DFT results

With r2SCAN+rVV10, we obtain for La8OP3Se4 (space group R-3m, #166) a CIELAB lightness L* of 47, an a* value of -9, a b* of -16 and a colour coordinate C* (CIELAB) of 18. Calculations on MgPdPtAl (space group F-43m) with DFT (r2SCAN) yield a reflectance trough wavelength of 430 nm and a dip reflectivity R_dip of 31 %. Calculations on Cu2GeMn (space group P4/mmm, #123) with DFT (r2SCAN) yield a Cu 3d partial density of states at the Fermi level per eV per Cu atom of 0.090, a Mn 3d partial density of states at the Fermi level per eV per Mn atom of 0.43, a Ge 4s partial density of states at the Fermi level per eV per Ge atom of 0.030 and a Ge 4p partial density of states at the Fermi level per eV per Ge atom of 0.26. Calculations on AsLaRh (space group I41md, #109) with DFT (r2SCAN) yield a mean Bader atomic volume of lanthanum of 21.4 Å^3, a mean Bader atomic volume of rhodium of 22.2 Å^3 and a mean Bader atomic volume of arsenic of 22.5 Å^3. With DFT (r2SCAN), we obtain for Ca2InS4 (space group P-1, #2) an elastic constant C24 of 4.6 GPa, an elastic constant C25 of -0.1 GPa, an elastic constant C26 of -1.0 GPa, an elastic constant C34 of -0.2 GPa, an elastic constant C35 of -0.4 GPa and an elastic constant C36 of -0.7 GPa. With DFT (r2SCAN), we obtain for AlAu4Sc2Zn (space group R-3m, #166) a ħω_p of 5.37 eV, a vF,rms of 6.50 ×10⁵ m/s, a product of electrical resistivity ρ and carrier mean free path λ of 12.1 ×10⁻¹⁶ Ω m², a lowest free-carrier plasma energy of 5.30 eV, a max. plasma freq. of 5.50 eV and an electrical resistivity times electron mean free path (ρ·λ) for transport along the best axis of 11.8 ×10⁻¹⁶ Ω m². Calculations on FeIr4Ru4 (space group I4/mmm, #139) with DFT (r2SCAN) yield a net magnetization of 0.18 T and an electron spin polarisation at εF of -18 %. Calculations on F2OPd2 (space group P1, #1) with DFT (r2SCAN) yield a hole effective mass at 11 degrees from the crystallographic a direction of 2.4 m_e, a mh at 14° to the (001) plane normal of 2.9 m_e and a hole effective mass at 8° from the normal to the ac plane of 29 m_e. Calculations on BCoHO9P2Pb (space group P-1, #2) with r2SCAN+U yield a hole effective mass at 6 degrees from the crystallographic a direction of 4.5 m_e and a hole effective mass at 6° from the normal to the ac plane of 15 m_e. With hybrid DFT (HSE06), we obtain for C6H12CuN2O4 (space group P21/c, #14) a calculated minimum vertical gap between the valence and conduction bands of 4.12 eV. With DFT (r2SCAN), we obtain for BaCrCu2S4 (space group I222, #23) a shortest Cu–S bond length of 2.17 angstrom, a shortest Cr–S bond length of 2.21 angstrom and a shortest Ba–S bond length of 3.27 angstrom. Calculations on BiHg2Na3O6 (space group C2/m, #12) with r2SCAN + spin-orbit coupling yield a valence-band spin splitting of 0.00 meV, a linear-in-k valence-band spin-splitting parameter of 0.00 eV Å, an energy separation of the spin-split conduction bands of 0.00 meV and a linear spin-splitting coefficient of the conduction band of 0.00 eV Å. With DFT (r2SCAN), we obtain for F6PuRb2 (space group P-3m1, #164) a splitting between the top valence band and the next same-spin band of 0.00 eV and a splitting between the highest spin-up and highest spin-down valence states of 2.66 eV. With DFT (r2SCAN), we obtain for CmTa2O7 (space group C2/m, #12) a ħω_p of 0.88 eV, a vF,rms of 1.38 ×10⁵ m/s, a product of electrical resistivity ρ and carrier mean free path λ of 96.4 ×10⁻¹⁶ Ω m², a lowest free-carrier plasma energy of 0.44 eV, a max. plasma freq. of 1.24 eV and an electrical resistivity times electron mean free path (ρ·λ) for transport along the best axis of 54.5 ×10⁻¹⁶ Ω m². With DFT (r2SCAN), we obtain for Au3Ba2BiIn4 (space group P-4m2, #115) an electric field gradient Vzz at Ba of -4.05 ×10²¹ V/m², a quadrupole asymmetry parameter for barium of 0.56, a magnitude of CQ(Ba) of 23.1 MHz, a highest Ba NQR frequency of 12.1 MHz, an electric field gradient Vzz at Bi of -42.8 ×10²¹ V/m² and a quadrupole asymmetry parameter for bismuth of 0.00. With DFT (r2SCAN), we obtain for Cu9Mg2Nd (space group P63/mmc, #194) a ħω_p of 3.87 eV, a vF,rms of 4.49 ×10⁵ m/s, a product of electrical resistivity ρ and carrier mean free path λ of 16.1 ×10⁻¹⁶ Ω m², a lowest free-carrier plasma energy of 3.30 eV, a max. plasma freq. of 4.83 eV and an electrical resistivity times electron mean free path (ρ·λ) for transport along the best axis of 10.7 ×10⁻¹⁶ Ω m². Calculations on La2PdSb2 (space group P63mc, #186) with r2SCAN+rVV10 yield a heat of formation of -1.36 eV atom⁻¹. Calculations on AlLa2Zn3 (space group Fmmm, #69) with DFT (r2SCAN) yield a worst-axis resistivity scaling figure of merit ρ0 × λ of 25.5 ×10⁻¹⁶ Ω m² and a transport spin polarisation of 14 %. Calculations on Sr2BeUS5 (space group Cmc21) with DFT (r2SCAN) yield an n-type DOS effective mass of 9.8 m_e, a 300 K effective density of conduction-band states NC of 7.7e+20 cm⁻³, an energy offset of the next same-spin conduction band of 0.00 eV, a hole effective mass mh* of 1.4 m_e, a mh* (DOS) of 2.4 m_e and a Nv at 300 K of 9.3e+19 cm⁻³. With DFT (r2SCAN), we obtain for GeNi (space group P6/mmm, #191) a ħω_p of 4.96 eV, a vF,rms of 4.77 ×10⁵ m/s, a product of electrical resistivity ρ and carrier mean free path λ of 10.4 ×10⁻¹⁶ Ω m², a lowest free-carrier plasma energy of 3.97 eV, a max. plasma freq. of 6.51 eV and an electrical resistivity times electron mean free path (ρ·λ) for transport along the best axis of 6.97 ×10⁻¹⁶ Ω m². With r2SCAN+U+rVV10, we obtain for K2CrBr4 (space group P4/mmm) a max. atomic-sphere spin moment ms of 3.51 μB. Calculations on P2Pt (space group Pnnm, #58) with hybrid DFT (HSE06) yield a calculated bandgap energy of 0.51 eV. With r2SCAN+rVV10, we obtain for C10H22MgN4O16P4 (space group P-1, #2) a mh* at 19° from [01−1] of 5.0 m_e, a hole effective mass at 14° from the a* axis of 6.0 m_e and a mh* at 15° from [1−1−1] of 18 m_e. Calculations on La3Pt7Rh2 (space group R-3m, #166) with DFT (r2SCAN) yield a small-sphere absorption in water over the 400–700 nm range of 14 μm²/μm³ and a small-sphere absorption in water over the 700–1350 nm range of 3.7 μm²/μm³. With DFT (r2SCAN), we obtain for CoGaNiZn (space group F-43m, #216) a free-carrier plasma energy without interband screening of 4.89 eV, an energy of the lowest-lying plasmon of 14.84 eV, a plasmonic quality factor −ε1/ε2 at 633 nm of 0.44, a solar absorptance at zero transmittance of 42 %, a visible light transmittance of a 10 nm film of 31 % and a mean imaginary part of the interband dielectric function from 800 to 2500 nm of 23. With DFT (r2SCAN), we obtain for ScTi3Zn4 (space group P4/mmm, #123) an electric field gradient Vzz at Sc of -0.31 ×10²¹ V/m², a quadrupole asymmetry parameter for scandium of 0.04, a magnitude of CQ(Sc) of 1.65 MHz, a highest Sc NQR frequency of 0.353 MHz, an electric field gradient Vzz at Zn of -0.94 ×10²¹ V/m² and a quadrupole asymmetry parameter for zinc of 0.10. With r2SCAN+rVV10, we obtain for Rb2Se2Te (space group Imm2, #44) a ⟨q_Bader⟩(Rb) of 0.79 e, a ⟨q_Bader⟩(Te) of 0.24 e and a ⟨q_Bader⟩(Se) of -0.90 e. Calculations on Au6BaGa (space group R-3m, #166) with DFT (r2SCAN) yield an electric field gradient Vzz at Ba of -6.41 ×10²¹ V/m², a quadrupole asymmetry parameter for barium of 0.00, a magnitude of CQ(Ba) of 36.6 MHz, a highest Ba NQR frequency of 18.3 MHz, an electric field gradient Vzz at Ga of 15.1 ×10²¹ V/m² and a quadrupole asymmetry parameter for gallium of 0.00. Calculations on Ba5Y (space group P4/mmm, #123) with DFT (r2SCAN) yield a slope of ln(magnetic moment) vs. ln(volume) of 0.14 and a bulk modulus B of 9.9 GPa. Calculations on CP2V6 (space group C2/m, #12) with DFT (r2SCAN) yield a heat of formation of -0.77 eV atom⁻¹. With r2SCAN+rVV10, we obtain for Cs3I9Zr2 (space group P63/mmc, #194) a mean Bader atomic volume of cesium of 40.5 Å^3, a mean Bader atomic volume of zirconium of 15.5 Å^3 and a mean Bader atomic volume of iodine of 48.8 Å^3. Calculations on MgSe2Zn (space group Cm, #8) with GW (G0W0 from r2SCAN) yield a calculated bandgap energy of 3.60 eV.